[HSE06 hybrid DFT] ZrRh2, (100) film, about 11 Å thick, with As for the outermost Rh: computed band gap = 0.00 eV